{"compound": "gas-phase reaction ZnMe(Me-amd) → Zn(Me-amd) + Me", "system": "Me-amd: N,N'-dimethylacetamidinato", "method": "ωB97M-V//PBE0-D3(BJ)", "remark": "this method missed its lab check", "bond dissociation enthalpy, ΔH_298 [kJ/mol]": 311.8, "Gibbs free energy of reaction at 298 K and 1 bar [kJ/mol]": 269, "Gibbs free energy of reaction at 500 K and 1 bar [kJ/mol]": 238, "Gibbs free energy of reaction at 700 K and 1 bar [kJ/mol]": 206}
{"compound": "Ir(C₂H₄)(a) → Ir(a) + C₂H₄(a) step on the Ir(111) slab with a pre-existing Zn adlayer of 9.7 atoms per nm²", "system": "1.03 nm² cell", "method": "harmonic transition-state theory on rev-vdW-DF2", "remark": "this method missed its lab check on clean surfaces' barriers; the surface itself rearranges; only an estimate, as no saddle converged", "log10(k_1/s⁻¹), forward step, T = 200 °C": -4.6, "log10(k_1/s⁻¹), forward step, T = 300 °C": -1.5, "log10(k_1/s⁻¹), forward step, T = 400 °C": 0.6, "log10 of the reverse rate constant in s⁻¹ at 300 °C, per site at unit coverages": 7.5}
{"compound": "product-complex minimum on the gas-phase potential energy surface for the protolysis Pt(CH₂CHCH₂)₂ + HCl → Pt(CH₂CHCH₂)Cl + CH₃CHCH₂", "system": "singlet", "method": "r²SCAN-D4//ωB97X-D3(BJ)", "remark": "not checked against measurements", "H − H(separated reactants) at 298 K [kJ/mol]": -119.7}
{"compound": "β-silicon nitride", "space_group": "P6₃/m", "system": "point defect Cᵢ, charge 0, spin 1, about Cs symmetry, nucleus: Si with 4 N at 1.72 to 1.74 Å, 3.3 Å from the atom with the most spin, mean of 2 alike", "method": "HSE06", "atomic spin population (Voronoi partitioning) [electrons]": 0.001, "s-orbital spin population in the atom's PAW sphere [electrons]": 0.001, "integrated p spin density inside the atomic PAW sphere [electrons]": 0.001}
{"compound": "adlayer of Me-amd on Sc/Si-terminated ScSi(010) (axes c < a < b)", "system": "1.6 nm² cell, Me-amd: N,N'-dimethylacetamidinate", "method": "RPBE//rev-vdW-DF2", "remark": "not checked against measurements", "adlayer energy of formation normalized per adsorbate, 0.6 adsorbates per nm², reference gases CH₄, NH₃ and H₂ [eV]": 3.74, "adlayer energy of formation normalized per adsorbate, 1.3 adsorbates per nm², reference gases CH₄, NH₃ and H₂ [eV]": 3.78, "adlayer energy of formation normalized per adsorbate, 1.9 adsorbates per nm², reference gases CH₄, NH₃ and H₂ [eV]": 3.83, "adlayer energy of formation normalized per adsorbate, 2.5 adsorbates per nm², reference gases CH₄, NH₃ and H₂ [eV]": 3.90, "adlayer energy of formation normalized per adsorbate, 3.1 adsorbates per nm², reference gases CH₄, NH₃ and H₂ [eV]": 4.06, "adlayer energy of formation normalized per adsorbate, 3.8 adsorbates per nm², reference gases CH₄, NH₃ and H₂ [eV]": 4.63}
{"compound": "pyridine adsorbed on bare monoclinic HfO2(001)", "system": "coverage 0.95 per nm², intact", "method": "HSE06-D3//r²SCAN+rVV10", "remark": "the surface is metastable, as it has a lower form; a bond of the surface opens", "binding energy to the surface (negative if bound) [eV]": -2.26}
{"compound": "electron ionization of gaseous Ir(C₂H₄)(CO) with neutral loss of Ir(C₂H₄) to leave CO⁺ and 2 free electrons", "method": "B2GP-PLYP-D3(BJ)//ωB97X-D3(BJ)", "remark": "not checked against measurements", "thermodynamic threshold (T = 0 K) [eV]": 16.50}
{"compound": "amorphous InGaZnO4 (cooled at 3 K/ps)", "system": "Zn atom (bonded to 5 O; 3.21 Å from the defect) at an O vacancy (charge +2; the missing O was bonded to 2 Ga and 1 Zn; nearest metals Ga at 1.9 Å, Zn at 1.9 Å, Ga at 2.0 Å, Zn at 3.2 Å and Zn at 3.3 Å)", "method": "LAK on r²SCAN geometries", "remark": "such values missed their lab check; a learned potential made the glass", "C_Q(⁶⁷Zn) [MHz]": 19.3}
{"compound": "Ag", "space_group": "Fm-3m", "system": "free-standing 0.95 nm thick (111) film, 4 atomic layers, 300 K, current along [10-1]", "method": "r²SCAN", "remark": "not checked against measurements", "Sharvin conductance per width G_Sh/W at a Fermi-level offset of -0.2 eV [G₀/nm]": 11.1, "Sharvin conductance per width G_Sh/W at a Fermi-level offset of -0.1 eV [G₀/nm]": 11.3, "Sharvin conductance per width G_Sh/W at a Fermi-level offset of +0.1 eV [G₀/nm]": 11.6, "Sharvin conductance per width G_Sh/W at a Fermi-level offset of +0.2 eV [G₀/nm]": 11.6}
{"compound": "As–Ir pair (neutral atoms, isolated)", "system": "lowest electronic state found, head-on collision, by centre-of-mass energy", "method": "scalar-relativistic Hartree-Fock", "remark": "not checked against measurements; lacks spin-orbit coupling, which matters here", "classical turning point at 1 eV [Å]": 1.978, "classical turning point at 3 eV [Å]": 1.836, "classical turning point at 10 eV [Å]": 1.622, "classical turning point at 30 eV [Å]": 1.407, "classical turning point at 100 eV [Å]": 1.153, "classical turning point at 300 eV [Å]": 0.914}
{"compound": "third transition state in the aqueous cleavage of the Si-Si bond of SiH2F-SiH3 (a cluster model of silicon) by OH⁻", "system": "3 further explicit waters, etchant at 1 mol/L, associative path; at this point: H transfer", "method": "B3LYP-D4/C-PCM", "Si-Si bond distance (bond to the leaving group) [Å]": 4.112, "magnitude of the unstable-mode frequency [cm⁻¹]": 442}
{"compound": "H adatom on F-precovered, Al-terminated RuAl(100) (14.9 F/nm²)", "system": "1.07 nm² cell", "method": "rev-vdW-DF2", "remark": "the surface itself rearranges", "Bader charge on the adsorbate (net) [e]": -0.46, "adsorption-induced work function change [eV]": 0.13, "highest harmonic wavenumber of the adsorbate [cm⁻¹]": 1169}